Computed values

When ordered Mg0.4Zn0.6O (Imm2) is calculated with DFT-PBEsol (remark: without LO-TO splitting), the ω_max(Γ) is 577 1/cm.
When Hf4CN2 (Cmme) is calculated with DFT-PBE, the density of states within about 0.4 eV of the Fermi energy is 0.463 states/eV per atom.
We ran rev-vdW-DF2+U on ordered Zn0.5Cd0.5O (P4/mmm) and found that its density of states within about 0.2 eV of the Fermi energy is 0.113 states/eV per atom.
We ran DFT-HSE06 on Mn6Hg2CN (P4/mmm) and found that its highest spin magnetic moment among all atomic sites is 3.895 μB.